PBEsol gives AlTaO4 (P2/c) (at 3 GPa) an enthalpy relative to the P-4m2 phase of -184.9 meV/atom.